Simulation summary

Mn3WN4 (Pmn21, orthorhombic) was studied in r2SCAN, where its energy gain of the lowest magnetic state found (collinear or noncollinear) over the trial's own order equals 0.0 meV per magnetic atom, its energy lowering due to spin noncollinearity with the structure frozen equals 0.0 meV per magnetic atom, its energy lowering from the most stable collinear to a non-collinear spin structure equals 0.0 meV per magnetic atom, its E(lowest coplanar or collinear) − E(noncoplanar) equals 0.0 meV per magnetic atom, its energy of the FM state above the lowest magnetic order (collinear or noncollinear) equals 276 meV per magnetic atom and its magnetisation μ₀M with spins free to rotate equals 0.00 T.

Within r²SCAN+U, Cu5FeRh6O13 (P-6m2) is found to have an energy gain of the lowest magnetic state found (collinear or noncollinear) over the trial's own order of 21.2 meV per magnetic atom, an energy lowering due to spin noncollinearity with the structure frozen of 25.8 meV per magnetic atom, an angle between the closest noncollinear magnetic moments of 120 degrees, an energy lowering from the most stable collinear to a non-collinear spin structure of 21.2 meV per magnetic atom, an E(lowest coplanar or collinear) − E(noncoplanar) of 0.0 meV per magnetic atom and a magnetisation μ₀M with spins free to rotate of 0.00 T.

Within r²SCAN+U, Fe3MoO6 (R3, rhombohedral) is found to have an energy gain of the lowest magnetic state found (collinear or noncollinear) over the trial's own order of 0.0 meV per magnetic atom, an energy lowering due to spin noncollinearity with the structure frozen of 0.0 meV per magnetic atom, an energy lowering from the most stable collinear to a non-collinear spin structure of 0.0 meV per magnetic atom, an E(lowest coplanar or collinear) − E(noncoplanar) of 0.0 meV per magnetic atom, an energy of the FM state above the lowest magnetic order (collinear or noncollinear) of 258 meV per magnetic atom and a magnetisation μ₀M with spins free to rotate of 0.22 T.

Li3MnAl2NbO7 (P3m1, trigonal) was studied in r²SCAN+U, where its energy gain of the lowest magnetic state found (collinear or noncollinear) over the trial's own order equals 36.6 meV per magnetic atom, its energy lowering due to spin noncollinearity with the structure frozen equals 55.4 meV per magnetic atom, its angle between the closest noncollinear magnetic moments equals 120 degrees, its energy lowering from the most stable collinear to a non-collinear spin structure equals 36.6 meV per magnetic atom, its E(lowest coplanar or collinear) − E(noncoplanar) equals 0.0 meV per magnetic atom and its energy of the FM state above the lowest magnetic order (collinear or noncollinear) equals 423 meV per magnetic atom.

Ti2RuO6 (Cmmm, orthorhombic) was studied in r²SCAN+U, where its energy gain of the lowest magnetic state found (collinear or noncollinear) over the trial's own order equals 0.0 meV per magnetic atom, its energy lowering due to spin noncollinearity with the structure frozen equals 0.0 meV per magnetic atom, its energy lowering from the most stable collinear to a non-collinear spin structure equals 0.0 meV per magnetic atom, its E(lowest coplanar or collinear) − E(noncoplanar) equals 0.0 meV per magnetic atom, its magnetisation μ₀M with spins free to rotate equals 0.00 T and its net magnetisation per magnetic atom with non-collinear spins allowed equals 0.00 μ_B.

Within r²SCAN+U, Fe4Mo3O15 (P3, trigonal) is found to have an energy gain of the lowest magnetic state found (collinear or noncollinear) over the trial's own order of 8.8 meV per magnetic atom, an energy lowering due to spin noncollinearity with the structure frozen of 11.3 meV per magnetic atom, an energy lowering from the most stable collinear to a non-collinear spin structure of 7.9 meV per magnetic atom, an E(lowest coplanar or collinear) − E(noncoplanar) of 0.0 meV per magnetic atom and an energy of the FM state above the lowest magnetic order (collinear or noncollinear) of 149 meV per magnetic atom.

Within r²SCAN+rVV10, Hg3O2(BF4)I2 (P21/c, monoclinic) is found to have an energy gain of the lowest magnetic state found (collinear or noncollinear) over the trial's own order of 0.0 meV per magnetic atom, an energy lowering due to spin noncollinearity with the structure frozen of 0.0 meV per magnetic atom, an energy lowering from the most stable collinear to a non-collinear spin structure of 0.0 meV per magnetic atom, an E(lowest coplanar or collinear) − E(noncoplanar) of 0.0 meV per magnetic atom, an energy of the FM state above the lowest magnetic order (collinear or noncollinear) of 4 meV per magnetic atom and a magnetisation μ₀M with spins free to rotate of 0.00 T.

BiFeO3 (bismuth iron oxide) (P213, cubic) was studied in r²SCAN+U, where its energy gain of the lowest magnetic state found (collinear or noncollinear) over the trial's own order equals 9.2 meV per magnetic atom, its energy lowering due to spin noncollinearity with the structure frozen equals 13.2 meV per magnetic atom, its angle between the closest noncollinear magnetic moments equals 120 degrees, its energy lowering from the most stable collinear to a non-collinear spin structure equals 9.2 meV per magnetic atom, its E(lowest coplanar or collinear) − E(noncoplanar) equals 0.0 meV per magnetic atom and its energy of the FM state above the lowest magnetic order (collinear or noncollinear) equals 143 meV per magnetic atom.